Computed values

r2SCAN molecular dynamics gives the recoil ejection of O from the surface of bare rutile TiO2(110) (kick along the outward normal to the O atom, which has 2 O-Ti bonds to the surface and is outermost, 1.15 nm² cell at 0 K, one trajectory after a recoil of 8.89 eV) a largest force drawing O back toward the surface of 6.32 eV/Å, an O height change z − z0 at the peak restoring force of 0.71 Å, a zenith angle of the direction of travel as the ejected O clears the surface of 1 °, a tangential kinetic energy of the oxygen atom as it breaks free of the surface of 0.00 eV, an instantaneous kinetic energy of the substrate atoms as the O breaks clear of 1.04 eV and a maximum atomic displacement in the slab as the O atom clears the surface of 0.29 Å. r2SCAN molecular dynamics predicts that the recoil ejection of O from the surface of fluorinated bixbyite In2O3(111) with 3.4 bridging F per nm² (initial kinetic energy 7.707 eV on the O atom 0.63 Å beneath the highest atom (O-In bonds to the surface: 3), velocity 25° from the outward normal at a random open azimuth, 1.78 nm² cell, 0 K, one trajectory) has a largest force drawing O back toward the surface of 4.13 eV/Å, an O height change z − z0 at the peak restoring force of 1.22 Å, a zenith angle of the direction of travel as the ejected O clears the surface of 59 °, a tangential kinetic energy of the oxygen atom as it breaks free of the surface of 0.76 eV, an instantaneous kinetic energy of the substrate atoms as the O breaks clear of 0.53 eV and a maximum atomic displacement in the slab as the O atom clears the surface of 0.35 Å. r2SCAN molecular dynamics predicts that the recoil ejection of O from the surface of Ru(0001), with a quarter layer of O in hcp hollows (2×2) (single trajectory, 7.612 eV given to the O on top of the slab (3 O-Ru bonds to the surface), directed 25° off the outward normal along a random unobstructed azimuth, 1.01 nm² lateral cell, 0 K) has a largest force drawing O back toward the surface of 4.61 eV/Å, an O height change z − z0 at the peak restoring force of 0.87 Å, a zenith angle of the direction of travel as the ejected O clears the surface of 61 °, a tangential kinetic energy of the oxygen atom as it breaks free of the surface of 1.30 eV, an instantaneous kinetic energy of the substrate atoms as the O breaks clear of 0.17 eV and a maximum atomic displacement in the slab as the O atom clears the surface of 0.17 Å. r2SCAN molecular dynamics predicts that the recoil ejection of O from the surface of bare alpha-MoO3(010) (single recoil event of 10.34 eV, O knocked outward at 0° to the surface normal, starting 1.95 Å below the highest atom, 2 O-Mo bonds to the substrate, 1.29 nm² supercell at 0 K) has a largest force drawing O back toward the surface of 6.20 eV/Å, an O height change z − z0 at the peak restoring force of 1.43 Å, a zenith angle of the direction of travel as the ejected O clears the surface of 29 °, a tangential kinetic energy of the oxygen atom as it breaks free of the surface of 0.13 eV, an instantaneous kinetic energy of the substrate atoms as the O breaks clear of 2.13 eV and a maximum atomic displacement in the slab as the O atom clears the surface of 1.37 Å.